Computed values

Compound & System & Functional & Remark & Result \\
\hline
α-cristobalite SiO2(101) with a surface OCH3 density of 4.9 nm⁻² & band of the rock of CH3 bonded to O (16 modes per cell), cell area 1.6 nm² & PBEsol & such values missed their lab check in r2SCAN+rVV10 & harmonic vibrational frequency (intensity-weighted average) 1176 cm⁻¹ \\
Si & complex of the C interstitial and the H interstitial, charge +1, Cs symmetry, local vibrational mode: the 5th highest of 7 & r2SCAN & - & harmonic wavenumber 736 cm⁻¹; harmonic wavenumber with deuterium substituted for the hydrogen atom of the defect 697 cm⁻¹; vibrational frequency in the harmonic approximation with the defect's C labelled as ¹³C rather than ¹²C 715 cm⁻¹ \\